{"formula": "RbCrSe2", "sg": "P-3m1, no. 164", "xc": "mTASK", "largest spin moment on one atom [μB]": 3.623}